DFT results

crystal; symmetry; case; method; remark; ΔE relative to Fmm2 [meV atom⁻¹]
boron nitride; P6_3/mmc, No. 194; NiAs-type input structure; r2SCAN meta-GGA; doubtful: it includes the strain energy of another functional's geometry; 1967